{"formula": "Ru3Ir2Ni (11-20)", "sg": "P3m1", "case": "5.4 Å film", "xc": "r²SCAN+rVV10", "near-Fermi-level density of states (DOS, window half-width ≈ 0.2 eV) [states/eV per atom]": 1.553}
{"formula": "Y2Pt6Al", "case": "(001)-oriented slab, about 12 Å thick (on the ordered crystal's own axes), with Cu for the outermost Pt", "xc": "r2SCAN", "near-Fermi-level density of states (DOS, window half-width ≈ 0.2 eV) [states/eV per atom]": 0.407}
{"formula": "monoclinic WP2 (110)", "case": "8.7 Å film", "xc": "r2SCAN", "near-Fermi-level density of states (DOS, window half-width ≈ 0.2 eV) [states/eV per atom]": 0.448}
{"formula": "TaRh2", "sg": "Cmmm", "xc": "optB88-vdW", "near-Fermi-level density of states (DOS, window half-width ≈ 0.2 eV) [states/eV per atom]": 0.536}
{"formula": "La2AlSi (010)", "sg": "Pmc2_1", "case": "12.1 Å film", "xc": "r²SCAN+rVV10+SOC", "near-Fermi-level density of states (DOS, window half-width ≈ 0.2 eV) [states/eV per atom]": 1.014}
{"formula": "EuRu2As2", "case": "(101) film, about 8 Å thick", "xc": "r2SCAN", "near-Fermi-level density of states (DOS, window half-width ≈ 0.2 eV) [states/eV per atom]": 1.024, "degree of spin polarisation around E_F [%]": 41.05, "maximum atom-resolved spin moment [μ_B]": 6.483}
{"formula": "ZrNb3C3 (11-20)", "sg": "R3m", "case": "4.7 Å film", "xc": "HSE06", "near-Fermi-level density of states (DOS, window half-width ≈ 0.2 eV) [states/eV per atom]": 0.518}
{"formula": "U2AsN2 (11-20)", "sg": "P-3m1", "case": "7.6 Å film", "xc": "LDA", "near-Fermi-level density of states (DOS, window half-width ≈ 0.2 eV) [states/eV per atom]": 1.932, "degree of spin polarisation around E_F [%]": 69.57, "maximum atom-resolved spin moment [μ_B]": 0.927}
{"formula": "In2GaP2As", "sg": "P-3m1", "xc": "mTASK", "near-Fermi-level density of states (DOS, window half-width ≈ 0.2 eV) [states/eV per atom]": 0.419}
{"formula": "MgAg2Zn (110)", "sg": "Fm-3m", "case": "9.0 Å film", "xc": "HSE06", "near-Fermi-level density of states (DOS, window half-width ≈ 0.2 eV) [states/eV per atom]": 0.287}
{"formula": "MgLaRu", "sg": "P-62m", "xc": "PBEsol", "near-Fermi-level density of states (DOS, window half-width ≈ 0.2 eV) [states/eV per atom]": 0.622, "G_H [GPa]": 22.15, "modulus of elasticity (Hill average) [GPa]": 60.64, "C11 [GPa]": 90.52, "C12 [GPa]": 69.19, "C13 [GPa]": 65.17}
{"formula": "TiNbPdZn", "sg": "P4mm", "xc": "r2SCAN", "near-Fermi-level density of states (DOS, window half-width ≈ 0.2 eV) [states/eV per atom]": 0.769, "mean Fermi speed [10⁵ m/s]": 2.557}
{"formula": "FeCoPt4Ni2 (100)", "sg": "I4/mmm", "case": "5.7 Å film", "xc": "r2SCAN", "near-Fermi-level density of states (DOS, window half-width ≈ 0.2 eV) [states/eV per atom]": 0.915, "degree of spin polarisation around E_F [%]": -62.03, "maximum atom-resolved spin moment [μ_B]": 3.491}
{"formula": "NbW2Mo3", "sg": "Cmmm", "case": "(010) surface, 9.5 Å film", "xc": "mBEEF", "near-Fermi-level density of states (DOS, window half-width ≈ 0.2 eV) [states/eV per atom]": 1.425}
{"formula": "SrCo2Sb2", "sg": "I4/mmm", "xc": "OFR2", "near-Fermi-level density of states (DOS, window half-width ≈ 0.2 eV) [states/eV per atom]": 0.505, "degree of spin polarisation around E_F [%]": 8.15, "maximum atom-resolved spin moment [μ_B]": 0.854}
{"formula": "Co2PtPd (100)", "sg": "P4/nmm", "case": "6.6 Å film", "xc": "r2SCAN", "near-Fermi-level density of states (DOS, window half-width ≈ 0.2 eV) [states/eV per atom]": 0.932, "degree of spin polarisation around E_F [%]": -63.32, "maximum atom-resolved spin moment [μ_B]": 2.240}
{"formula": "MgYPdAu", "sg": "F-43m", "xc": "r2SCAN", "near-Fermi-level density of states (DOS, window half-width ≈ 0.2 eV) [states/eV per atom]": 0.555, "mean Fermi speed [10⁵ m/s]": 7.166}
{"formula": "RhPt4", "case": "(110)-oriented slab, about 9 Å thick ({210} on the underlying cubic axes), with Co for the outermost Pt", "xc": "PBEsol", "near-Fermi-level density of states (DOS, window half-width ≈ 0.2 eV) [states/eV per atom]": 1.856, "degree of spin polarisation around E_F [%]": -24.77, "maximum atom-resolved spin moment [μ_B]": 2.100}
{"formula": "Hf2PdCu (110)", "sg": "P4/mmm", "case": "9.2 Å film", "xc": "PBEsol", "near-Fermi-level density of states (DOS, window half-width ≈ 0.2 eV) [states/eV per atom]": 1.058}
{"formula": "YScTe", "sg": "P4/nmm", "xc": "HLE17", "near-Fermi-level density of states (DOS, window half-width ≈ 0.2 eV) [states/eV per atom]": 1.004}
{"formula": "RuPt2Ni2Al5 (110)", "sg": "P4mm", "case": "4.2 Å film", "xc": "HSE06", "near-Fermi-level density of states (DOS, window half-width ≈ 0.2 eV) [states/eV per atom]": 0.417}
{"formula": "La2AuGe (110)", "sg": "P4/mmm", "case": "7.7 Å film", "xc": "HSE06", "near-Fermi-level density of states (DOS, window half-width ≈ 0.2 eV) [states/eV per atom]": 0.561}
{"formula": "BaZn2Al (11-20)", "sg": "R-3m", "case": "8.8 Å film", "xc": "GAM", "near-Fermi-level density of states (DOS, window half-width ≈ 0.2 eV) [states/eV per atom]": 0.667}
{"formula": "CoVS3", "sg": "P21/m", "case": "(100) surface, 17.5 Å film", "xc": "r2SCAN", "remark": "doubtful: the average over energy may be far from the value at the Fermi level itself, and can even change the other way", "near-Fermi-level density of states (DOS, window half-width ≈ 0.2 eV) [states/eV per atom]": 0.543}